Si$_4$O$_5$N$_2$/Si(001) interface, Si atom (bonded to 1 H at 1.60 Å and 3 Si at 2.34 to 2.35 Å; bonded to the added H; 8.8 Å into the Si from the other interface) at interstitial H (charge +1; 8.0 Å into the Si from the interface) in a stack / HSE06 ΔSCF (remark: atoms' shifts narrowly missed their lab check; one small model of the interface; the frozen core made Si's shifts 12% too large in test molecules) / core-level Si 2p binding-energy shift (relative to the mean line inside the Si without the defect): 1.17 eV
bond scission of adsorbed CH$_3$C(O)$_2$CHC(CH)O that gives CH$_3$C(O)$_2$CHC(C)O* and H* on iridium (100) / r2SCAN+rVV10//rev-vdW-DF2 (remark: not checked against measurements) / reaction energy (each species adsorbed separately): 0.00 eV
δ-ZnCl2(100), reaction Zn(tfac)* + Cl* + Htfac(g) → Zn(tfac)2* + HCl(g) (tfac = trifluoroacetylacetonate) at a top Zn atom (originally bonded to 4 Cl), 1.82 nm² cell / RPBE//r2SCAN+rVV10 (remark: not checked against measurements; a state may be metastable) / reaction energy of the ligand's uptake: 1.50 eV
initially clean Ta(110) after adsorption of 13.0 Cl atoms per nm², removal of one surface atom as Ta(g), 0.92 nm² cell / rev-vdW-DF2//r2SCAN+rVV10 (remark: not checked against measurements; an upper bound) / removal energy (at the easiest site found, with any ligands taken from the surface): 10.11 eV
amorphous Ga-Zn-O with Ga:Zn = 1:5, O atom (bonded to 1 Ga and 3 Zn; 2.58 Å from the defect) at an O vacancy holding two H (charge +2; as one H on metal and a hydroxyl; the missing O was bonded to 1 Ga and 3 Zn; nearest metals Ga at 1.8 Å, Zn at 1.9 Å, Zn at 2.5 Å, Ga at 3.2 Å and Zn at 3.2 Å) / r²SCAN (remark: such values missed their lab check; a learned potential made the glass) / quadrupole coupling C_Q of ¹⁷O: 3.34 MHz / field-gradient asymmetry η: 0.54
pseudomorphic Si0.5Ge0.5 on Si(001), Ge atom (bonded to 1 H at 1.68 Å and 3 Si at 2.36 to 2.38 Å; bonded to the added H; 7.5 Å into the Si0.5Ge0.5 from the other interface) at interstitial H (charge +1; 8.3 Å into the Si0.5Ge0.5 from the interface) in a stack / HSE06 ΔSCF (remark: atoms' shifts narrowly missed their lab check; one small model of the interface) / core-level Ge 2p binding-energy shift (relative to the mean line inside the Si0.5Ge0.5 without the defect): 0.99 eV
B1 magnesium oxide, S replacing O (S$_{\mathrm{O}}$), charge +1, spin 1/2, about D2h symmetry, nucleus: O with 6 Mg at 2.11 to 2.18 Å, 2.92 Å from the atom with the most spin, mean of 2 alike / r2SCAN on HSE06 geometries (remark: in a test radical the isotropic part was over 25% off the all-electron value) / isotropic ¹⁷O hyperfine coupling a: -23.4 MHz / axial ¹⁷O hyperfine coupling b (A∥ = a + 2b): -21.5 MHz
α-cristobalite SiO$_2$(101) slab bearing 4.9 single silanols (≡Si-OH) per square nanometer of surface, band of the Si-O stretch of OH bonded to Hf and Si (one mode per cell) at the reacting site after the step O-H* + Hf(OMe)4 → O-Hf(OMe)3* + MeOH, 1.6 nm² cell / GGA-PBEsol (remark: the product may have lower forms) / mean length of the stretching bonds: 1.672 Å